Computed values

bare Mo(110) surface versus an amorphous Si<sub>3</sub>N<sub>4</sub> surface with 4.3 NH<sub>2</sub> per nm² and 4.3 NH per nm², initial uptake of Mo(CO)6 after the inhibitor trimethoxy(phenyl)silane (100 Pa; a full layer wherever it stays), 10 Pa precursor partial pressure; transition-state theory on rev-vdW-DF2//r2SCAN+rVV10 (no better than guessing on published processes) (remark: this method missed its lab check on sticking probabilities; first steps on ideal surfaces, not a film's selectivity; one patch of a glass that a learned potential made; the slab has a lower form; this approach missed its lab check on selectivity; uptake on Mo(110) is rough); log10 of the ratio of the uptake rate on Mo(110) to that on Si<sub>3</sub>N<sub>4</sub> at 150 °C: 13.2; log10 of the ratio of the uptake rate on Mo(110) to that on Si<sub>3</sub>N<sub>4</sub> at 250 °C: 11.5; log10 of the ratio of the uptake rate on Mo(110) to that on Si<sub>3</sub>N<sub>4</sub> at 350 °C: 10.3